{"compound": "MoO2(acac)2 adsorbed on Mo(110) precovered with 14.3 Al per nm²", "system": "1.75 nm² cell, acac: acetylacetonate", "method": "RPBE//rev-vdW-DF2", "remark": "the same calculation in rev-vdW-DF2 missed its lab check on clean surfaces", "E_ads (negative if bound) [eV]": -2.19}